DFT results

RPBE at r2SCAN's lattice predicts that the N-N pair ($\mathrm{N_{Si}}$–$\mathrm{N_{i}}$) in c-elemental silicon (defect charge 0, C2 point symmetry) has a mean distance from N to 3 Si neighbours (for the other of the defect's two N, 64-site cell, one k-point) of 1.809 Å and a mean distance from N to 3 Si neighbours (for one of the defect's two N, 64-site cell, one k-point) of 1.809 Å.
r2SCAN+rVV10 predicts that HfO$_2$ (polar orthorhombic Pca2₁) doped with Ca on 3.12% of the cation sublattice and charge-balanced by vacancies on 1.56% of O sites ((001) film, +2% biaxial strain, one Hf$_{31}$CaO$_{63}$ SQS) has an effective coordination number of Ca of 5.9, a mean bond length of Ca of 2.317 Å, an effective coordination number of Hf of 6.6, a mean bond length of Hf of 2.140 Å, an effective coordination number of O of 3.3 and a mean bond length of O of 2.142 Å.
r2SCAN+rVV10 predicts that a freestanding ZrO$_2$ membrane with (011) faces and 8 cation layers, derived from the polar oIII polymorph (Pca2_1) (polar axis [001], replacements of 3 O by 2 N, 1 per side per 38 Å² cell) (remark: not checked against measurements; it may have no barrier to the lower form; only metastable; the k-mesh can miss a band edge) has an electron affinity (from the bulk band edge, polarization's positive face) of 1.37 eV and an electron affinity (from the bulk band edge, polarization's negative face) of 2.31 eV.
scalar-relativistic r2SCAN gives the Ni + Kr system (two neutral atoms in free space) (zero of energy at infinitely separated atoms, lowest electronic state obtained) (remark: not checked against measurements) an interaction energy (0.6 Å apart) of 903.4 eV, an interaction energy (0.7 Å apart) of 528.1 eV, an interaction energy (0.8 Å apart) of 299.0 eV, an interaction energy (0.9 Å apart) of 173.2 eV, an interaction energy (1 Å apart) of 104.2 eV and an interaction energy (1.1 Å apart) of 64.53 eV.
DFT (PBEsol) gives the perovskite phase of LaAlO$_3$ ((111) film, 0% epitaxial strain, C2/c structure, pseudocubic cell with a ≤ b ≤ c) (remark: the same calculation in PBEsol on the r2SCAN+rVV10 structure missed its lab check) an optical permittivity along a of 4.72, an optical permittivity along b of 4.79 and an optical permittivity along c of 4.79.
harmonic transition-state theory on r2SCAN+rVV10//rev-vdW-DF2 gives the dissociation of adsorbed BC into adsorbed B and C on the Al-terminated (100) surface of RuAl (remark: the same calculation in rev-vdW-DF2 missed its lab check on barriers) a log10 of the forward rate constant in s⁻¹ (200 °C) of -11.0, a log10 of the forward rate constant in s⁻¹ (300 °C) of -6.8, a log10 of the forward rate constant in s⁻¹ (400 °C) of -3.9 and a log10 of the backward rate constant in s⁻¹ (300 °C, per site at unit coverages) of 8.6.
rev-vdW-DF2//r2SCAN+rVV10 predicts that the etch step PF3(g) → F (on 1 In and 1 Zn) + PF2 (on 1 O) (PF3 breaking its P-F bond) on pristine amorphous InGaZnO$_4$ (lateral cell size: 1.16 nm²) (remark: not checked against measurements; one patch of a glass that a learned potential made) has an adsorption energy before reaction (negative if bound) of -0.56 eV and a reaction energy (from the separated reactants to the product) of -1.20 eV.
PBEsol ΔSCF on HSE06 geometries gives an Al atom (bonded to 4 O at 1.75 to 1.81 Å; 2.1 Å from the defect's centre; 2.0 Å into the amorphous Al2O3 from the interface) at an O vacancy (charge +2; 1.2 Å into the amorphous Al2O3 from the interface) in a stack of amorphous Al$_2$O$_3$ on the (001) surface of bixbyite In$_2$O$_3$ (remark: atoms' shifts narrowly missed their lab check; one small model of the interface; the frozen core made Al's shifts 12% off in test molecules) a final-state (screening) part of the Al 2p shift (relative to the mean line inside the amorphous Al2O3 without the defect) of -0.03 eV.
rev-vdW-DF2 predicts that W in place of one Rh atom 0.5 Å below the Si-terminated MnP-type RhSi(011) surface (axes b < a < c) has a height of W above the clean surface's top atoms of -0.27 Å, a displacement of W from the lattice site of 0.26 Å, a distance from W to the nearest Si of 2.42 Å, a distance from W to the nearest Rh of 2.80 Å, a Bader charge of W of 0.17 e and a largest displacement of a host atom of 0.13 Å.
DFT (r2SCAN) predicts that an In atom (bonded to 6 O at 2.08 to 2.26 Å) in amorphous InGaZnO_x (In/Ga/Zn molar ratio 2/2/1) (defect-free, melt-quenched sample 2) (remark: such values missed their lab check, which had only other elements; a learned potential made the glass) has a quadrupole coupling C_Q of ¹¹⁵In of -243 MHz and a field-gradient asymmetry η of 0.84.
DFT (r2SCAN) gives tetragonal (P42/nmc) Hf$_{0.5}$Zr$_{0.5}$O$_2$ co-doped with 12.5 at.% Lu and 12.5 at.% Ta (cation basis) (fully relaxed, single Hf$_{12}$Zr$_{12}$Lu$_4$Ta$_4$O$_{64}$ SQS) (remark: the same calculation in r2SCAN+rVV10 missed its lab check) a mean static permittivity (at fixed strain) of 46.5, a lowest principal static permittivity (at fixed strain) of 21.3, a middle principal static permittivity (at fixed strain) of 48.3 and a highest principal static permittivity (at fixed strain) of 69.7.
DFT (r2SCAN) predicts that cubic carbon (space group Fd$\bar{3}$m) (tensile loading in the [100] direction, uniaxial stress state) (remark: on a coarse k-mesh that may miss the band edges) has a band gap (at r2SCAN's highest stress) of 0.00 eV.